First-principles data

Task: estimate the HSE06 at r2SCAN's lattice result for the oxygen interstitial next to a carbon interstitial (O_i–C_i) in 4H-SiC (4H polytype, charge 0, C1 symmetry).
Answer: average C–C bond length over 2 bonds to the defect C 1.523 angstrom and length of the defect's O-C bond 1.458 angstrom